lead monoxide (PbO), nanosheet / DFT (PBE) / electron affinity (EA): 2.02 eV
tungsten molybdenum sulfide WMoS₄, nanosheet / hybrid DFT (HSE06) / electron affinity (EA): 4.01 eV
bismuth indium sulfide BiInS₃, nanosheet / DFT (LDA) / electron affinity (EA): 6.20 eV
MoSSe, nanosheet / HSEsol (remark: doubtful) / electron affinity (EA): 3.51 eV
strontium bismuth telluride SrBi₂Te₄, nanosheet / HSE06@PBE / electron affinity (EA): 4.11 eV
tungsten molybdenum sulfide W₃MoS₈, nanosheet, +2% in-plane uniaxial strain perpendicular to the shortest lattice vector, other dimensions fixed / DFT (PBE) / electron affinity (EA): 3.91 eV
zinc tin sulfide ZnSnS₂, nanosheet / hybrid DFT (HSE06) (remark: doubtful) / electron affinity (EA): 4.17 eV
Bi₃AsSe₆, nanosheet, +2.4% uniaxial strain along the shortest lattice vector / DFT (r2SCAN) (remark: doubtful) / electron affinity (EA): 5.32 eV